{"compound": "atomic Br adlayer on Hf/N-terminated HfN(100)", "system": "cell cross-section 1.03 nm^2", "method": "rev-vdW-DF2", "remark": "the surface itself rearranges; at best metastable in rev-vdW-DF2; a forced packing, past saturation; the program warned about an electronic state", "Φ at 10.7 adsorbates per nm² [eV]": 5.54, "q_Bader per adsorbate (average, 10.7 nm⁻²) [e]": -0.49}
{"compound": "initially clean monoclinic ZrO2(-111) with 10.5 HF per nm² adsorbed", "system": "removal of one surface atom as ZrF4(g), 1.33 nm^2 surface supercell", "method": "r²SCAN+rVV10", "remark": "not checked against measurements; a rebuilt layer, which a real surface needn't reach; an upper bound", "removal energy at the easiest site found, with any ligands taken from the surface [eV]": 3.05}